First-principles data

## Ga$_{3}$PAsSb (Imm2), neutral missing Ga atom (VGa) (next to 2 As and 2 P), 30-atom cell, from the pure elements
PBE+D3(BJ) results
remark: doubtful: it includes the strain energy of another functional's geometry
defect formation enthalpy ΔH$_{f}$: 3.08 eV

## chalcopyrite beryllium silicon nitride, neutral H interstitial (H$_{i}$), 32-atom cell, from the pure elements
PBE+D3(BJ) results
remark: doubtful: it includes the strain energy of another functional's geometry
defect formation enthalpy ΔH$_{f}$: 3.11 eV

## fluorite-type PtIn$_{2}$, Pd on the Pt site (PdPt), 1 in 8
r²SCAN results
density of states within about 0.4 eV of the Fermi energy: 0.397 states/eV per atom

## Ga2AlP3 (P3m1), neutral P vacancy (next to 3 Al and 1 Ga), 24-atom cell
GGA-PBE results
remark: doubtful: the moment doesn't fit the electron count, so bands are partly filled on this k-mesh
total magnetic moment per cell: 0.776 μB
highest spin magnetic moment among all atomic sites: 0.054 μB

## W$_{3}$MoSe$_{3}$Te$_{5}$ (Pm), P on the Se site (PSe) (site 1 of 3), 1 in 6
MACE-MPA-0 (machine-learned potential) results
remark: doubtful: it includes the strain energy of another functional's geometry
energy of substitution: 1.11 eV

## NaInH$_{2}$O$_{2}$ (C2)
GGA-PBE results
calculated electronic band gap: 0.00 eV

## Ge$_{6}$SiC (11$\bar{2}$0) surface (P3m1), 5.8 Å film
GGA-PBE results
density of states within about 0.2 eV of the Fermi energy: 0.401 states/eV per atom

## ordered NiGe$_{0.5}$Si$_{0.5}$ (P2$_{1}$/m), neutral antisite Ni on the Ge sublattice (NiGe), 32-atom cell
GGA-PBE results
density of states within about 0.4 eV of the Fermi energy: 0.410 states/eV per atom

## Ga2Al3P3As2 (Imm2), (100) surface, 5.9 Å film
PBE0@PBE results
ionization energy: 6.24 eV

## GeSi$_{2}$N$_{4}$ (0 1 0) surface (P2$_{1}$/m), 5.9 Å film
GGA-PBEsol results
average nearest-neighbor distance: 1.692 angstrom
film thickness measured between the outermost atomic centers: 4.954 angstrom
shortest interatomic distance: 1.613 angstrom

## Ta$_{4}$SiC$_{3}$ (Pm$\bar{3}$m)
MACE-MPA-0 (machine-learned potential) results
mean atomic volume: 12.4 Å³ per atom

## titania-II
MACE-MPA-0 (machine-learned potential) results
heat of formation: -3.17 eV/atom
experiment: TiO2 (phase not stated): formation enthalpy = -944.7 kJ/mol (298 K)